We ran PBEsol on a Cr dopant on a Ni site (Cr_Ni) (site 1 of 2) in tetragonal La4Ni3O8 (La438) in I4/mmm (on 1 of 6 sublattice sites) and found that its density of states N(E) averaged over approximately E_F ± 0.4 eV is 0.324 states/eV per atom, its spin polarization near E_F is 11.09 % and its net spin magnetization integrated over the cell is 5.796 μB.
We ran r2SCAN on an Ag dopant on a Mg site (Ag_Mg) in tetragonal MgCuIn4 in I4/mcm (on 1 of 4 sublattice sites) (remark: doubtful) and found that its density of states N(E) averaged over approximately E_F ± 0.4 eV is 0.304 states/eV per atom.
We ran rev-vdW-DF2 on a vanadium dopant on a Ti site in hexagonal TiAl2 in P6_3/mmc (on 1 of 12 sublattice sites) and found that its density of states N(E) averaged over approximately E_F ± 0.4 eV is 0.507 states/eV per atom.
When orthorhombic Sr3LaTaAl3O12 in Amm2 is calculated with WC, the density of states N(E) averaged over approximately E_F ± 0.4 eV is 0.420 states/eV per atom.
When neutral antisite Pd on the Mg sublattice (Pd_Mg) in rhombohedral SrMgPdZn in R3m (supercell size: 32 atoms) is calculated with PBEsol, the density of states N(E) averaged over approximately E_F ± 0.4 eV is 0.459 states/eV per atom.
When a vanadium dopant on a Hf site in tetragonal Hf4GeSi in P4/mcc (on 1 of 16 sublattice sites) is calculated with r2SCAN, the density of states N(E) averaged over approximately E_F ± 0.4 eV is 0.407 states/eV per atom.
When a Ni dopant on a Pt site (Ni_Pt) in cubic CePt2 in Fd-3m (on 1 of 16 sublattice sites) is calculated with r²SCAN+SOC, the density of states N(E) averaged over approximately E_F ± 0.4 eV is 0.963 states/eV per atom, the net spin magnetization integrated over the cell is 7.829 μB, the maximum local spin moment is 0.966 μB and the largest orbital moment magnitude on any atom is 0.192 μB.
We ran optPBE-vdW on monoclinic LaIn3Bi2 in C2/c and found that its density of states N(E) averaged over approximately E_F ± 0.4 eV is 0.558 states/eV per atom.
We ran r2SCAN on the neutral Pt vacancy (V_Pt) (5-fold site) in tetragonal Ca2Pt3PdAl4 in P-4m2 (supercell size: 30 atoms) and found that its density of states N(E) averaged over approximately E_F ± 0.4 eV is 0.461 states/eV per atom.
When a Zr dopant on a Mo site (Zr_Mo) in beta-Mn-type Mo3Al2C (on 1 of 12 sublattice sites) is calculated with PBEsol, the density of states N(E) averaged over approximately E_F ± 0.4 eV is 0.595 states/eV per atom.
When CaZr2Pd9 in P4/mmm is calculated with PBEsol, the density of states N(E) averaged over approximately E_F ± 0.4 eV is 0.479 states/eV per atom.
When a neutral Ge vacancy (site 1 of 4) in La2FeGe4 in Amm2 (35-atom cell) is calculated with PBEsol, the density of states N(E) averaged over approximately E_F ± 0.4 eV is 0.712 states/eV per atom, the spin polarization near E_F is -17.55 %, the net spin magnetization integrated over the cell is 7.532 μB and the maximum local spin moment is 1.544 μB.
We ran HSE06 on tetragonal ScFe4Ga4Al4 in I4/mmm and found that its density of states N(E) averaged over approximately E_F ± 0.4 eV is 0.307 states/eV per atom, its spin polarization near E_F is -28.28 % and its maximum local spin moment is 2.557 μB.
We ran r2SCAN on a Pd dopant on a Co site (Pd_Co) in tetragonal Ti2CoGa in P4/mmm (on 1 of 8 sublattice sites) and found that its density of states N(E) averaged over approximately E_F ± 0.4 eV is 0.937 states/eV per atom.
We ran HSE06 on NiAs-type SnCu and found that its density of states N(E) averaged over approximately E_F ± 0.4 eV is 0.265 states/eV per atom.
When neutral antisite Al on the Hf sublattice (Al_Hf) in cubic HfTaAl4 in F-43m (supercell size: 48 atoms) is calculated with optPBE-vdW, the density of states N(E) averaged over approximately E_F ± 0.4 eV is 0.446 states/eV per atom.
When the neutral Fe vacancy (V_Fe) in tetragonal FePtNi2 in I4/mmm (supercell size: 32 atoms) is calculated with HSE06 (remark: doubtful: the cells may be in different spin or electronic states, so their differences needn't come from the stated change), the density of states N(E) averaged over approximately E_F ± 0.4 eV is 0.317 states/eV per atom, the spin polarization near E_F is -37.72 % and the net spin magnetization integrated over the cell is 42.3 μB.
When the neutral Pd vacancy (V_Pd) (next to 5 Pd, 8 Zn and 1 Zr) in tetragonal ZrPd4Zn5 in P4/mmm (supercell size: 40 atoms) is calculated with r2SCAN, the density of states N(E) averaged over approximately E_F ± 0.4 eV is 0.424 states/eV per atom.
When hexagonal MnAl2Si in P6_3/mmc is calculated with HSE06, the density of states N(E) averaged over approximately E_F ± 0.4 eV is 0.314 states/eV per atom.
We ran WC on the neutral Ge vacancy (V_Ge) (next to 3 Ge and 1 Sn) in monoclinic Sn2Ge3 in Cm (supercell size: 30 atoms) (remark: doubtful: a label or description may not fit the structure that was computed) and found that its density of states N(E) averaged over approximately E_F ± 0.4 eV is 0.243 states/eV per atom.
When neutral antisite Ti on the Zr sublattice (Ti_Zr) in orthorhombic ZrTi3N2 in Amm2 (supercell size: 24 atoms) is calculated with PBEsol, the density of states N(E) averaged over approximately E_F ± 0.4 eV is 0.538 states/eV per atom.
When the neutral Mo vacancy (V_Mo) (site 3 of 5) in monoclinic TaMo7N8 in Cm (supercell size: 32 atoms) is calculated with HISS, the density of states N(E) averaged over approximately E_F ± 0.4 eV is 0.294 states/eV per atom.
When an Al dopant on a Zn site (Al_Zn) in hexagonal Mg3Pt3Zn2 in P6_3/mcm (on 1 of 8 sublattice sites) is calculated with r²SCAN+SOC, the density of states N(E) averaged over approximately E_F ± 0.4 eV is 0.359 states/eV per atom.
When neutral antisite Mo on the Pt sublattice (Mo_Pt) in monoclinic Mo3Co2PtAl2 in Pm (supercell size: 32 atoms) is calculated with r2SCAN (remark: doubtful: the cells may be in different spin or electronic states, so their differences needn't come from the stated change), the density of states N(E) averaged over approximately E_F ± 0.4 eV is 0.695 states/eV per atom and the net spin magnetization integrated over the cell is 14.52 μB.